Computed values

rhombohedral Co3Ta2Si2 [R3m] was studied in r2SCAN meta-GGA, where its density equals 10.56 g cm⁻³, its E_compound − E_competing phases equals 167 meV per atom, its cohesive energy equals 6.05 eV/atom and its total DOS at the Fermi energy equals 0.22 per eV per atom.
Within r2SCAN meta-GGA, monoclinic Cu7Se4 [C2/m] is found to have a density of 6.44 g cm⁻³, an E_compound − E_competing phases of 30 meV per atom, a cohesive energy of 3.54 eV/atom and a total DOS at the Fermi energy of 0.52 per eV per atom.
triclinic Hf5Sc2O13 [P-1] was studied in r²SCAN+rVV10, where its density equals 8.82 g cm⁻³, its E_compound − E_competing phases equals 41 meV per atom and its cohesive energy equals 7.78 eV/atom.
tetragonal Sc3AsTe [P4/nmm] was studied in r2SCAN meta-GGA, where its density equals 5.06 g cm⁻³, its E_compound − E_competing phases equals 56 meV per atom, its cohesive energy equals 4.63 eV/atom and its total DOS at the Fermi energy equals 0.59 per eV per atom.